First-principles data

| crystal | symmetry | case | method | remark | result |
|---|---|---|---|---|---|
| bare Pt(111) | - | C atom (bonded to O and Mo, and to Pt of the surface; one of 3 alike) of intact adsorbed Mo(CO)6, coverage 0.94 per nm² | r2SCAN on r2SCAN+rVV10 geometries | at best metastable, as a reacted form is lower | Bader charge of C (ground state) 0.90 e; Bader charge of C (with the core hole, counting its charge) 0.23 e; adsorbate's gain of Bader electrons with the core hole (which overstates the charge transfer) 1.06 |
| bare Ti(0001) | - | C atom (in C6H5CoO; bonded to O and Co, and to 3 Ti of the surface) of the adsorbed product of the step CoCp(CO)2 → Co(C5H5)(CO)* + CO*, coverage 0.84 per nm² | r2SCAN on r2SCAN+rVV10 geometries | the product may have lower forms | Bader charge of C (ground state) -0.55 e; Bader charge of C (with the core hole, counting its charge) -0.86 e; adsorbate's gain of Bader electrons with the core hole (which overstates the charge transfer) 0.90 |
| Ru(0001), with a full layer of H in fcc hollows | - | C atom (in C12H33HfN4, which has no bond to the surface; bonded to 2 H, N and C; C-N 1.46 Å, C-C 1.51 Å) of reacted Hf(NEtMe)4 (turned into C12H33HfN4 (with H from the slab, with no bond to the surface)), coverage 0.63 per nm² | r2SCAN on r2SCAN+rVV10 geometries | other products may be lower; the hole is probably overscreened in this small cell | Bader charge of C (with the core hole, counting its charge) -0.75 e; adsorbate's gain of Bader electrons with the core hole (which overstates the charge transfer) 0.27 |
| α-cristobalite SiO2(101) with 2.4 OSiMe3 and 2.4 OH per nm² | - | C atom (in a molecule with no bond to the surface; bonded to 3 H and N; one of 2 alike) of intact adsorbed 1,3-dimethylimidazol-2-ylidene, coverage 0.61 per nm² | r2SCAN on r2SCAN+rVV10 geometries | one of several forms of this termination | Bader charge of C (ground state) 0.30 e; Bader charge of C (with the core hole, counting its charge) -0.77 e; adsorbate's gain of Bader electrons with the core hole (which overstates the charge transfer) 0.09; range of the initial-state C 1s shifts over the like atoms (highest less lowest) 0.20 eV |
| Si0.5Ge0.5(100)-(2×1), with one H on each dimer atom | - | C atom (in C4H10AlO; bonded to 3 H and Al) of the adsorbed product of the step Si-H* + AlMe2(OiPr) → Si-AlMe(OiPr)* + CH4, coverage 0.82 per nm² | r2SCAN on r2SCAN+rVV10 geometries | one random arrangement of the alloy; the product may have lower forms | Bader charge of C (ground state) -0.77 e; Bader charge of C (with the core hole, counting its charge) -1.37 e; adsorbate's gain of Bader electrons with the core hole (which overstates the charge transfer) 0.25 |
| pristine p(2×2)-reconstructed Ge(100) with buckled dimers | - | C atom (bonded to 2 H, C and Ga; C-C 1.52 Å, C-Ga 2.07 Å) of intact adsorbed GaEt3, areal coverage of 0.78 per square nanometer | r2SCAN on r2SCAN+rVV10 geometries | at best metastable, as a reacted form is lower | Bader charge of C (ground state) -0.33 e; Bader charge of C (with the core hole, counting its charge) -1.18 e; adsorbate's gain of Bader electrons with the core hole (which overstates the charge transfer) 0.32 |
| a-Ta2O5 with OH coverage of 4.7 nm⁻² | - | C atom (in CH3AlCl; bonded to 3 H and Al) of the adsorbed product of the step O-H* + AlMe2Cl → O-AlMeCl* + CH4, areal coverage of 0.79 per square nanometer | r2SCAN on r2SCAN+rVV10 geometries | one small patch, and a learned potential made the glass; the surface is metastable, as it has a lower form; the product may have lower forms | Bader charge of C (ground state) -0.73 e; Bader charge of C (with the core hole, counting its charge) -1.33 e; adsorbate's gain of Bader electrons with the core hole (which overstates the charge transfer) 0.10 |
| OH-terminated anatase TiO2(001) (4.7 terminal OH nm⁻²) | - | C atom (in C11H18OTi; bonded to 3 C and Ti; one of 5 alike) of the adsorbed product of the step O-H* + O-Ti(C5Me5)(OMe)2* → (O)2Ti(C5Me5)(OMe)* + MeOH (earlier: Ti(C5Me5)(OMe)3 binds at O-H and loses OMe as MeOH), areal coverage of 0.78 per square nanometer | r2SCAN on r2SCAN+rVV10 geometries | the real surface's full reconstruction is left out; the product may have lower forms | Bader charge of C (ground state) -0.14 e; Bader charge of C (with the core hole, counting its charge) -1.22 e; adsorbate's gain of Bader electrons with the core hole (which overstates the charge transfer) 0.19; range of the initial-state C 1s shifts over the like atoms (highest less lowest) 0.08 eV |
| 4H-SiC | P63mc | Al on Si's site next to P on C's site, 4H polytype, charge 0, on the C site with 4 Si at 1.89 Å and the Si site with 4 C at 1.88 to 1.89 Å | DFT-r2SCAN | - | Bader charge of C (mean over 3 atoms 2.4 Å from the defect's centre) -2.79 e; Bader charge of Si (mean over 3 atoms 2.7 Å from the defect's centre) 2.66 e; Bader charge of Si (mean over 4 atoms 3.2 Å from the defect's centre) 2.75 e; Bader charge of Si (mean over 3 atoms 3.7 Å from the defect's centre) 2.74 e; Bader charge of C (one atom 3.9 Å from the defect's centre) -2.74 e; Bader charge of Si (one atom 4.3 Å from the defect's centre) 2.72 e |
| β-Si3N4(0001) with 6.0 OH and 6.0 NH per nm² | - | C atom (bonded to 3 H and In; one of 3 alike) of intact adsorbed InMe3, coverage 0.67 per nm² | r2SCAN on r2SCAN+rVV10 geometries | the surface is metastable, as it has a lower form | Bader charge of C (ground state) -0.37 e; Bader charge of C (with the core hole, counting its charge) -1.21 e; adsorbate's gain of Bader electrons with the core hole (which overstates the charge transfer) 0.07; range of the initial-state C 1s shifts over the like atoms (highest less lowest) 0.37 eV |
| clean monoclinic HfO2(-111) surface | - | C atom (in C12H10Co2O6; bonded to O and Co; one of 4 alike) of reacted dicobalt hexacarbonyl tert-butylacetylene (rearranged), areal coverage of 0.76 per square nanometer | r2SCAN on r2SCAN+rVV10 geometries | other products may be lower | Bader charge of C (ground state) 1.07 e; range of the initial-state C 1s shifts over the like atoms (highest less lowest) 0.22 eV |
| bare NiSi (010) substrate (Pnma axes, b < a, c) | - | C atom (in C2H6N; bonded to 3 H and N; one of 2 alike) of reacted Sn(NMe2)4 (split into C6H18N3Sn (on Ni and Si) and C2H6N (on Si)), areal coverage of 0.44 per square nanometer | r2SCAN on r2SCAN+rVV10 geometries | the thin slab distorts; the surface is metastable, as it has a lower form; other products may be lower | Bader charge of C (ground state) 0.28 e; Bader charge of C (with the core hole, counting its charge) -0.81 e; adsorbate's gain of Bader electrons with the core hole (which overstates the charge transfer) 0.42; range of the initial-state C 1s shifts over the like atoms (highest less lowest) 0.09 eV |
| bare Rh(111) surface | - | C atom (in a molecule with no bond to the surface; bonded to 2 H, C and Ga; one of 3 alike) of intact adsorbed GaEt3, areal coverage of 1.01 per square nanometer | r2SCAN on r2SCAN+rVV10 geometries | at best metastable, as a reacted form is lower; a charge-transfer final state, so the main line may lie higher | Bader charge of C (with the core hole, counting its charge) -1.22 e; adsorbate's gain of Bader electrons with the core hole (which overstates the charge transfer) 0.46 |
| bare, unpassivated (110) In0.5Ga0.5As | - | C atom (bonded to H, O and 2 C) of intact adsorbed iPrOH, areal coverage of 0.69 per square nanometer | r2SCAN on r2SCAN+rVV10 geometries | the alloy is an ordered stand-in | Bader charge of C (ground state) 0.46 e; Bader charge of C (with the core hole, counting its charge) -0.59 e; adsorbate's gain of Bader electrons with the core hole (which overstates the charge transfer) 0.18 |
| bare, unpassivated (110) RuAl | - | C atom (bonded to H and 2 C, and to Ru of the surface; one of 3 alike) of intact adsorbed CoCp2, areal coverage of 1.00 per square nanometer | r2SCAN on r2SCAN+rVV10 geometries | partly dissociated, with a bond stretched by over 18%; may be in another magnetic state; at best metastable, as a reacted form is lower | Bader charge of C (ground state) -0.11 e; Bader charge of C (with the core hole, counting its charge) -1.16 e; adsorbate's gain of Bader electrons with the core hole (which overstates the charge transfer) 0.91; range of the initial-state C 1s shifts over the like atoms (highest less lowest) 0.27 eV |
| a-Al2O3 with OH coverage of 7.2 nm⁻² | - | C atom (bonded to N and 3 C) of intact adsorbed Ta(NtBu)(NEt2)3, areal coverage of 0.45 per square nanometer | r2SCAN on r2SCAN+rVV10 geometries | one small patch, and a learned potential made the glass; the surface is metastable, as it has a lower form; at best metastable, as a reacted form is lower | Bader charge of C (ground state) 0.46 e; Bader charge of C (with the core hole, counting its charge) -0.65 e; adsorbate's gain of Bader electrons with the core hole (which overstates the charge transfer) 0.07 |
| bare Cu(111) | - | C atom (bonded to H and 2 C, and to Cu of the surface; one of 2 alike) of intact adsorbed ScCp3, coverage 1.14 per nm² | r2SCAN on r2SCAN+rVV10 geometries | partly dissociated, with a bond stretched by over 18% | Bader charge of C (ground state) -0.12 e; Bader charge of C (with the core hole, counting its charge) -1.26 e; adsorbate's gain of Bader electrons with the core hole (which overstates the charge transfer) 0.70; range of the initial-state C 1s shifts over the like atoms (highest less lowest) 0.07 eV |
| p(2×2)-O/Ir(111) (0.25 ML, fcc hollow) | - | C atom (in C3CoNO4; bonded to O and Co) of reacted Co(CO)3(NO) (split into C2CoNO3 (on Ir) and CO (on Ir and O)), areal coverage of 0.98 per square nanometer | r2SCAN on r2SCAN+rVV10 geometries | other products may be lower | Bader charge of C (ground state) 1.08 e; Bader charge of C (with the core hole, counting its charge) 0.47 e; adsorbate's gain of Bader electrons with the core hole (which overstates the charge transfer) 0.93 |
| bare Co(0001) surface | - | C atom (bonded to 2 H and C, and to 2 Co of the surface) of intact adsorbed AlEt3, areal coverage of 1.19 per square nanometer | r2SCAN on r2SCAN+rVV10 geometries | partly dissociated, with a bond stretched by over 18%; at best metastable, as a reacted form is lower | Bader charge of C (ground state) -0.42 e; Bader charge of C (with the core hole, counting its charge) -1.13 e; adsorbate's gain of Bader electrons with the core hole (which overstates the charge transfer) 0.71 |
| surface-hydroxylated m-ZrO2(-111) (4.5 OH_br/nm²) | - | C atom (bonded to 3 H and O) of intact adsorbed SiMe3(OMe), areal coverage of 0.75 per square nanometer | r2SCAN on r2SCAN+rVV10 geometries | a bond of the surface opens | Bader charge of C (ground state) 0.46 e; Bader charge of C (with the core hole, counting its charge) -0.61 e; adsorbate's gain of Bader electrons with the core hole (which overstates the charge transfer) 0.11 |
| TaN(100) (cubic, clean, distorted) | - | C atom (bonded to 2 H and 2 C) of intact adsorbed EtCOOH, areal coverage of 0.65 per square nanometer | r2SCAN on r2SCAN+rVV10 geometries | the thin slab distorts; the surface is metastable, as it has a lower form; at best metastable, as a reacted form is lower; the hole is probably overscreened in this small cell | Bader charge of C (with the core hole, counting its charge) -1.09 e; adsorbate's gain of Bader electrons with the core hole (which overstates the charge transfer) 0.50 |
| bare GaN(10-10) | - | C atom (bonded to 3 F and C; one of 2 alike) of intact adsorbed hexafluoroacetylacetone (enol), coverage 1.01 per nm² | r2SCAN on r2SCAN+rVV10 geometries | at best metastable, as a reacted form is lower | Bader charge of C (ground state) 1.89 e; range of the initial-state C 1s shifts over the like atoms (highest less lowest) 0.12 eV |
| GaAs(100)-(2×2), ending in As dimers with one H each | - | C atom (in C5H16NSi, which has no bond to the surface; bonded to 3 H and Si; C-Si 1.85 Å; one of 2 alike) of reacted SiMe3(NMe2) (turned into C5H16NSi (with H from the slab, with no bond to the surface)), areal coverage of 0.78 per square nanometer | r2SCAN on r2SCAN+rVV10 geometries | other products may be lower | Bader charge of C (ground state) -0.83 e; Bader charge of C (with the core hole, counting its charge) -1.45 e; adsorbate's gain of Bader electrons with the core hole (which overstates the charge transfer) 0.13; range of the initial-state C 1s shifts over the like atoms (highest less lowest) 0.16 eV |
| Si(100)-(2×1), with one OH and one H on each dimer, and every OH on the same side of the row | - | C atom (in a molecule with no bond to the surface; bonded to 2 O and C) of intact adsorbed EtCOOH, coverage 0.85 per nm² | r2SCAN on r2SCAN+rVV10 geometries | the surface is metastable, as it has a lower form; at best metastable, as a reacted form is lower; less sure, as electrons probably drifted into a level that the hole pulls down | Bader charge of C (with the core hole, counting its charge) 0.47 e; adsorbate's gain of Bader electrons with the core hole (which overstates the charge transfer) 0.17 |
| bare, unpassivated (111) Cu2O | - | C atom (bonded to O and Mo; one of 4 alike) of intact adsorbed Mo(CO)6, areal coverage of 0.81 per square nanometer | r2SCAN on r2SCAN+rVV10 geometries | another termination may be more stable; the surface is metastable, as it has a lower form; partly dissociated, with a bond stretched by over 18%; includes a rearrangement of the slab; a bond of the surface opens | Bader charge of C (ground state) 0.88 e; range of the initial-state C 1s shifts over the like atoms (highest less lowest) 0.26 eV |
| boron nitride (BN) | F-43m | C–Si defect pair (C_{B}–Si_{B}), charge 0, atom: C with 3 N at 1.49 to 1.53 Å and 1 Si at 1.87 Å, part of the defect | DFT-r2SCAN | - | Bader charge of C (ground state) 0.37 e |
| N6Ta5 | P63/mcm | C interstitial defect, lowest-energy site, kick-out configuration with C on the N site, C coordinated by 1 N, host N displaced from lattice sites | DFT-r2SCAN | the real crystal is probably full of vacancies, unlike this ideal one | Bader charge of C -0.88 e; Bader volume of C 8.2 Å³ |
| bare β-Ga2O3 (010) surface | - | C atom (in C4H10Al; bonded to 3 H and C; 2.5 Å above the adsorbate-free surface's top heavy atom) of reacted AlEt3 (split into C4H10Al (on Ga and O) and C2H5 (on Ga)), areal coverage of 0.73 per square nanometer | r2SCAN on r2SCAN+rVV10 geometries | the surface is metastable, as it has a lower form; other products may be lower | Bader charge of C (ground state) 0.05 e; Bader charge of C (with the core hole, counting its charge) -1.08 e; adsorbate's gain of Bader electrons with the core hole (which overstates the charge transfer) 0.11 |
| WSi2 | I4/mmm | C migration by the interstitial mechanism, at the highest saddle for diffusion in three dimensions, C next to 4 Si and 4 W | DFT-r2SCAN | - | Bader charge of C -2.52 e; Bader volume of C 12.2 Å³ |
| bare Ta(110) surface | - | C atom (bonded to H and 2 C, and to Ta of the surface) of intact adsorbed pyridine, areal coverage of 0.81 per square nanometer | r2SCAN on r2SCAN+rVV10 geometries | - | Bader charge of C (ground state) -0.20 e; Bader charge of C (with the core hole, counting its charge) -1.27 e; adsorbate's gain of Bader electrons with the core hole (which overstates the charge transfer) 0.85 |
| pristine C54 TiSi2(001) | - | C atom (bonded to H, C and 2 Co, and to Ti of the surface) of intact adsorbed dicobalt hexacarbonyl tert-butylacetylene, areal coverage of 0.64 per square nanometer | r2SCAN on r2SCAN+rVV10 geometries | the thin slab distorts; the surface is metastable, as it has a lower form; partly dissociated, with a bond stretched by over 18% | Bader charge of C (ground state) -0.82 e; Bader charge of C (with the core hole, counting its charge) -1.43 e; adsorbate's gain of Bader electrons with the core hole (which overstates the charge transfer) 0.87 |